{"compound": "ordered Sn0.5Ge0.4Si0.1", "space_group": "Cm", "system": "neutral tin vacancy (site 5 of 5), 30-site supercell", "method": "r2SCAN", "density of states within about 0.4 eV of the Fermi energy [states/eV per atom]": 0.256}
{"compound": "SnPt6Co", "space_group": "P4/mmm", "system": "neutral platinum vacancy (next to 2 Co, 8 Pt and 2 Sn), 32-site supercell", "method": "r2SCAN", "density of states within about 0.4 eV of the Fermi energy [states/eV per atom]": 0.657, "spin polarization around the Fermi energy [%]": -1.16, "maximum site-projected spin moment [μB]": 2.426}
{"compound": "TaZrK2O6", "space_group": "Fm-3m", "system": "neutral nitrogen at an interstitial site, 30-site supercell", "method": "PBEsol", "density of states within about 0.4 eV of the Fermi energy [states/eV per atom]": 0.110}
{"compound": "Mg4Rh3Ni", "space_group": "R-3m", "method": "r²SCAN+rVV10", "density of states within about 0.4 eV of the Fermi energy [states/eV per atom]": 0.509}